Computed values

the gas-phase dissociation PMe2(tBu)⁺ → PMe(tBu) + CH3⁺ / ωB97M-V//ωB97X-D3(BJ) (remark: not checked against measurements) / reaction energy for dissociation at 0 K 5.37 eV
gas-phase dissociation La(iPr-fmd)3⁺ → La(iPr-fmd)2⁺ + iPr-fmd, iPr-fmd: N,N'-diisopropylformamidinato / ωB97M-V//ωB97X-D3(BJ) (remark: not checked against measurements) / reaction energy for dissociation at 0 K 2.28 eV
gas-phase dissociation CoCp(CO)(py)⁺ → CoCp(CO)⁺ + pyridine, py: pyridine / ωB97M-V//ωB97X-D3(BJ) (remark: not checked against measurements; a ground state's spin is unsure) / reaction energy for dissociation at 0 K 2.33 eV
gas-phase dissociation Nb(O)HEt2⁺ (rearranged) → NbHEt2⁺ + O / ωB97M-V//ωB97X-D3(BJ) (remark: not checked against measurements; unsure, as CCSD(T) disagrees) / reaction energy for dissociation at 0 K 6.84 eV
gas-phase dissociation Ru(vtms)(CO)4⁻ → Ru(vtms)(CO)3⁻ (rearranged) + CO, vtms: vinyltrimethylsilane / ωB97M-V//ωB97X-D3(BJ) (remark: not checked against measurements) / reaction energy for dissociation at 0 K 0.23 eV
gas-phase dissociation WCl5(SMe)⁺ (rearranged) → WCl5 + SMe⁺ (rearranged) / ωB97M-V//ωB97X-D3(BJ) (remark: not checked against measurements; far from the other functionals) / reaction energy for dissociation at 0 K 0.63 eV
gas-phase dissociation VH(OEt)3⁺ (rearranged) → VH(OEt)2 + OEt⁺ (rearranged) / ωB97M-V//ωB97X-D3(BJ) (remark: not checked against measurements) / reaction energy for dissociation at 0 K 3.39 eV
gas-phase dissociation BH(NMe2)⁺ → BH + NMe2⁺ (rearranged) / ωB97M-V//ωB97X-D3(BJ) (remark: not checked against measurements) / reaction energy for dissociation at 0 K 4.08 eV